Computed values

Q: What does GGA-PBEsol give for In$_5$Ga$_2$AsSb$_6$ (#160)?
A: The volume per atom is 32 Å3/atom.

Q: What does GGA-PBEsol give for Na2CuAsS4 (I-42m) (on the lattice of Na2CuSbS4)?
A: The theoretical min. direct gap is 0.572 eV.

Q: What does r2SCAN+D3(BJ)-ATM give for Cs$_2$HfCl$_4$Br$_2$ (#139)?
A: The enthalpy of formation is -2.3 eV per atom.

Q: What does LDA give for LaTiSi$_3$ (#194) (remark: doubtful)?
A: The density of electronic states g(E) within roughly 0.2 eV on either side of the Fermi level is 0.261 states/eV per atom.

Q: What does r²SCAN give for HfAlC$_2$ (#123)?
A: The Debye temperature from elastic wave velocities is 550.8 K.

Q: What does HSE give for CoPtNi$_2$ (#22)?
A: The volume per atom is 13 Å3/atom.

Task: estimate the HSE result for WAlO4 (C2/m) (+2% biaxial strain in the (001) plane).
Answer: theoretical min. direct gap 2.362 eV, ΔE vs. the undeformed cell 10.84 meV/atom and direction-averaged in-plane stress σ$_{ip}$ (positive for tension) 8.723 GPa

Q: What does r²SCAN give for Hf$_5$TiS$_6$ (#189)?
A: The cell parameter a is 5.853 Å, the lattice constant c is 6.793 Å, the mass per unit volume is 9.333 g/cm3, the mean nearest-neighbor separation is 2.571 Å, the minimum first-shell distance around S is 2.554 Å and the largest S–ligand distance in the first coordination shell is 2.611 Å.

Task: estimate the r2SCAN+D3(BJ)-ATM result for V$_4$AlC$_2$P (#187).
Answer: volume per atom 11 Å3/atom

Q: What does revM11 give for Ga4P2AsSb (I-42m)?
A: The theoretical min. direct gap is 5.362 eV.

Q: What does GGA-PBEsol give for Pb2SnSe3 (Imm2) (remark: without LO-TO splitting)?
A: The ω$_{max}$(Γ) is 126 cm⁻¹.

Q: What does EAM (force field) give for PtAg$_3$ (#221) (+2% uniaxial strain along [111]) (remark: without LO-TO splitting)?
A: The ω$_{max}$(Γ) is 195 cm⁻¹.

Task: estimate the rVV10 result for NbCdI$_4$ (#12) (remark: without LO-TO splitting).
Answer: ω$_{max}$(Γ) 197 cm⁻¹

Task: estimate the PET-MAD-S 1.6+D3(BJ) (machine-learned potential) result for ordered Mg$_{0.25}$Cd$_{0.5}$Zn$_{0.25}$Se (#25).
Answer: Voigt–Reuss–Hill shear modulus 18.39 GPa, isotropic Young's modulus in the Voigt–Reuss–Hill (VRH) scheme 49.48 GPa, VRH Poisson's ratio 0.345, longitudinal wave speed c$_L$ in a polycrystal 3.937 km s⁻¹, polycrystalline shear wave velocity 1.915 km s⁻¹ and Debye temperature from elastic wave velocities 216.0 K

Q: What does LDA give for Cs2SrPb2Se4 (C2/m)?
A: The enthalpy of formation is -1.2 eV per atom.

Q: What does OFR2 give for zinc-blende aluminum phosphide (+0.5% biaxial strain in the (110) plane)?
A: The ΔE vs. the undeformed cell is 0.492 meV/atom and the direction-averaged in-plane stress σ$_{ip}$ (positive for tension) is 0.904 GPa.